First-principles data

Co2IrNi3Ga2 (space group P-4m2) / SevenNet-l3i5 (machine-learned potential) / VRH shear modulus G: 57.95 GPa / Young's modulus (Voigt–Reuss–Hill average): 157.5 GPa / elastic tensor component C11: 219.8 GPa / elastic tensor component C12: 161.6 GPa / elastic tensor component C13: 168.9 GPa / elastic tensor component C33: 234.0 GPa
C2H8BrN (space group C2/m) / HSE06+D3 / calculated smallest direct gap: 6.313 eV / direction-averaged hole mass m_h (harmonic mean): 1.970 m₀
SrMnCl4 (space group P2/m), in the unit cell of CaMnCl4 / r2SCAN+rVV10 / VRH shear modulus G: 12.39 GPa / Young's modulus (Voigt–Reuss–Hill average): 32.63 GPa / maximum atom-resolved spin moment: 4.523 Bohr magnetons / ν (Hill average): 0.317
Sr2ZnPBi (space group P2_1/m) / GGA-PBEsol (remark: doubtful: the gap is so narrow that the bands may be inverted) / direction-averaged hole mass m_h (harmonic mean): 0.065 m₀